Simulation summary

Q: What does HSE06 give for La4ScIn3O12 (space group P-1) (remark: doubtful: it includes the strain energy of another functional's geometry)?
A: The E_mix (ref. LaInO3 and LaScO3, both Pnma) is 0.336 meV/atom.